DFT results

LDA predicts that Ag2NiGeSe4 (space group No. 82) (ferromagnetic (001) sheets with alternating magnetization) (remark: doubtful: it includes the strain energy of another functional's geometry) has a relative energy E_rel (FM-initialized state taken as zero) of -1.82 meV per Ni atom.